DFT results

ordered In₀.₇₅Ga₀.₂₅Te₀.₅Se₀.₅ (C2) by DFT (r2SCAN) → unit cell dimension a 10.84 angstrom, b-axis lattice constant 8.560 angstrom, unit-cell parameter c 6.731 angstrom, density 5.606 g/cc, mean NN distance 2.712 angstrom, lattice angle β of the conventional cell 128.3 °
sinoite (N₂OSi₂), P-on-O substitution, 25% P doping by DFT (r2SCAN) → total magnetic moment per cell 1 μ_B, maximum local spin moment 0.307 μ_B
MoSi₆W₂ (C222), (001) surface plane, 6.6 Å thick film by revPBE → WF 4.20 eV
Ga3AsSb2 (P3m1), (11-20) surface, 6.3 Å film by DFT (PBEsol) → ionization energy 4.76 eV
N₃Ti₂Zr (P-3m1), (10-10) surface plane, 5.4 Å thick film by DFT (PBE) → WF 4.07 eV
CGe₇ (C2/m), neutral interstitial C, supercell of 32 atoms, under carbon-rich conditions by PET-OMat-S (machine-learned potential) → ΔEf 2.33 eV
HfTiO4 (P21/m) by DFT (PBEsol) → atomic volume 18.5 Å3/atom
ordered In₀.₅Al₀.₅Se (Cm), Zn-on-Al substitution (site 3 of 3), 11.1% Zn doping by r2SCAN+D4 → total magnetic moment per cell 1 μ_B, maximum local spin moment 0.079 μ_B
GaBP2 (P3m1), (11-20) surface, 8.8 Å film by PET-MAD-S 1.6 (machine-learned potential) → specific surface energy 0.67 J/m^2
GaIn₂P₃ (Imm2), neutral P vacancy (next to 2 Ga and 2 In), 30-atom cell, chemical potentials of the pure elements by PET-OMat-S (machine-learned potential) → ΔEf 2.43 eV
Si-I, substitutional Al, 1/32 substitution by DFT (PBE) → calculated largest spacing between adjacent energy levels near the Fermi level 0.531 eV, calculated gap between the highest occupied and lowest unoccupied levels 0.000 eV [measured: undoped Si (diamond, Fd-3m): band gap 1.11 eV (298 K)]
ZnP2O6 (C2/c), (001) surface, 7.1 Å film by DFT (PBE) → calculated energy band gap 1.97 eV
AlCuTe₂ (I-42d), (110) surface plane, 8.5 Å thick film by PBE+D3(BJ) → ionization energy 5.00 eV
MnFeNi (I4mm), (110) surface, 5.2 Å film by DFT (PBE) (remark: not the ground state) → specific surface energy 2.15 J/m^2
InGaAl2Se2S4 (Pm) by DFT (PBEsol) → calculated energy band gap 0.73 eV
ordered ZnSe₀.₅Te₀.₅ (P3m1), (11-20) surface plane, 10.3 Å thick film by DFT (PBEsol) → calculated lowest direct bandgap 1.640 eV [measured: bulk ZnSe0.5Te0.5 (alloy, F-43m): band gap 2.3 eV]
zinc-blende GaAs (F-43m) by LDA (VWN) (remark: doubtful: the gap is so narrow that the bands may be crossed or inverted) → calculated energy band gap 0.14 eV [measured: band gap 1.43 eV (zincblende)]
ordered In₀.₈Ga₀.₂As (R3m), (11-20) surface plane, 8.5 Å thick film by WC (remark: doubtful: it includes the strain energy of another functional's geometry) → specific surface energy 0.53 J/m^2
ordered Sn₀.₅Ge₀.₅Bi₂Se₄ (Cm), two-dimensional structure, 1L nanosheet by r2SCAN+D3(BJ) → enthalpy of formation -0.33 eV per atom
MoSi2-type AlAu₂ by DFT (PBEsol) → density of states within about 0.2 eV of the Fermi energy 0.236 states/eV per atom, average electron speed at the Fermi level 11.58 10⁵ m/s
TiRu2 (I41/amd), (001) surface, 17.6 Å film by DFT (PBEsol) → specific surface energy 2.70 J/m^2
PtS₂Se₂Zr, two-dimensional structure by GFN1-xTB (tight binding) → calculated largest spacing between adjacent energy levels near the Fermi level 0.551 eV, calculated gap between the highest occupied and lowest unoccupied levels 0.551 eV
GaP₂Sb (Ima2), (010) surface plane, 9.6 Å thick film by PET-OMat-S (machine-learned potential) → specific surface energy 0.28 J/m^2
ordered Sn₀.₂₅Si₀.₇₅O₂ (P2) by SevenNet-l3i5 (machine-learned potential) → bulk elastic modulus 235 GPa